| formula | system | functional | remark | result |
|---|---|---|---|---|
| otherwise Cl-terminated Si(001)-(2×1) | reaction B2H6(g) → BH3* + BH3(g) (dissociative adsorption) at the two atoms of one dimer (bare Si and bare Si), slab model with a 2.36 nm² lateral cell | r2SCAN+rVV10 | not checked against measurements | adsorption energy before reaction (negative if bound) -0.46 eV; net reaction energy including product desorption, from separated reactants to separated products -0.16 eV |
| (101) face of low cristobalite (SiO₂) bearing 4.9 F atoms per nm² | etch step (*O)3SiF + HF(g) → (*O)2SiF2 + *OH (HF breaking the Si-O back bond), simulation box with 1.63 nm² in-plane area | rev-vdW-DF2//r2SCAN+rVV10 | not checked against measurements | reactant adsorption energy (negative if bound) -0.19 eV; ΔE_rxn from isolated reactants to product 0.20 eV; ΔEr for the best of the sites examined (separated reactants to product) -0.30 eV |